First-principles data

HSE06 gives a N interstitial defect in Aurivillius-phase SrBi$_{2}$Ta$_{2}$O$_{9}$ in Cmc2$_{1}$ (with the pure elements as reservoirs) (remark: a lower state may be missing; not checked against measurements) a formation energy with Fermi level in mid gap of 2.46 eV, a most stable charge with Fermi level in mid gap of 3 e, a formation energy with Fermi level at valence band top (charge +3) of -3.18 eV, a formation energy with Fermi level at valence band top (charge 0) of 3.51 eV, a formation energy with Fermi level at valence band top (charge -1) of 5.75 eV and a formation energy with Fermi level at valence band top (charge -3) of 12.48 eV.
rev-vdW-DF2 with HSE06 band edges gives Au incorporated on the Sb sublattice in stibnite (Sb$_{2}$S$_{3}$) (on the 4c site with 6 S neighbours at a mean 2.84 Å, with the pure elements as reservoirs) (remark: not checked against measurements) a formation energy with Fermi level in mid gap of 1.31 eV and a most stable charge with Fermi level in mid gap of -2 e.
rev-vdW-DF2 with HSE06 band edges gives Sb incorporated on the Ti sublattice in rhombohedral BaTiO$_{3}$ (with the pure elements as reservoirs) (remark: not checked against measurements) a formation energy with Fermi level in mid gap of 5.12 eV and a most stable charge with Fermi level in mid gap of 1 e.
rev-vdW-DF2 with HSE06 band edges predicts that Pd incorporated on the In sublattice in InSb (with the pure elements as reservoirs) (remark: an unsure finite-size correction; not checked against measurements) has a formation energy with Fermi level in mid gap of 1.41 eV and a most stable charge with Fermi level in mid gap of 0.00 e.
rev-vdW-DF2 with HSE06 band edges gives Ge on P's site in InAlP2 in P-4m2 (with the pure elements as reservoirs) (remark: not checked against measurements) a formation energy with Fermi level in mid gap of 1.50 eV and a most stable charge with Fermi level in mid gap of -1 e.
HSE06 gives Ir incorporated on the B sublattice in zinc-blende BN (with the pure elements as reservoirs) (remark: a hybrid suits this metal reservoir poorly; not checked against measurements) a formation energy with Fermi level in mid gap of 12.79 eV, a most stable charge with Fermi level in mid gap of 0.00 e, a formation energy with Fermi level at valence band top (charge +2) of 8.46 eV, a formation energy with Fermi level at valence band top (charge +1) of 10.04 eV, a formation energy with Fermi level at valence band top (charge 0) of 12.79 eV and a formation energy with Fermi level at valence band top (charge -1) of 16.53 eV.
HSE06 predicts that Sc on Mg's site in Mg3CdTe4 in P-43m (an ordered alloy, with the pure elements as reservoirs) (remark: a hybrid suits this metal reservoir poorly; not checked against measurements) has a formation energy with Fermi level in mid gap of -0.37 eV, a most stable charge with Fermi level in mid gap of 1 e, a formation energy with Fermi level at valence band top (charge +1) of -1.75 eV and a formation energy with Fermi level at valence band top (charge 0) of 0.40 eV.
r2SCAN+rVV10 with HSE06 band edges gives C incorporated on the Al sublattice in ordered AlSb$_{0.5}$As$_{0.5}$ in P-4m2 (an ordered alloy, with the pure elements as reservoirs) (remark: not checked against measurements) a formation energy with Fermi level in mid gap of 4.92 eV and a most stable charge with Fermi level in mid gap of 1 e.
r2SCAN+rVV10 with HSE06 band edges predicts that Y on Cd's site in zinc-blende CdTe in F-43m (with the pure elements as reservoirs) (remark: not checked against measurements) has a formation energy with Fermi level in mid gap of -1.89 eV and a most stable charge with Fermi level in mid gap of 1 e.
rev-vdW-DF2 with HSE06 band edges gives Ge incorporated on the Pb sublattice in galena (PbS) in Fm-3m (with the pure elements as reservoirs) (remark: not checked against measurements) a formation energy with Fermi level in mid gap of 0.77 eV and a most stable charge with Fermi level in mid gap of 0.00 e.
HSE06 predicts that Sc incorporated on the In sublattice in ordered In$_{0.75}$Al$_{0.25}$As in P-43m (an ordered alloy, with the pure elements as reservoirs) (remark: a hybrid suits this metal reservoir poorly; not checked against measurements) has a formation energy with Fermi level in mid gap of -1.25 eV, a most stable charge with Fermi level in mid gap of 0.00 e and a formation energy with Fermi level at valence band top (charge 0) of -1.25 eV.
rev-vdW-DF2 with HSE06 band edges gives a B interstitial defect in ceria (CeO$_{2}$) in Fm-3m (with the pure elements as reservoirs) (remark: a lower state may be missing; not checked against measurements) a formation energy with Fermi level in mid gap of -1.48 eV and a most stable charge with Fermi level in mid gap of 3 e.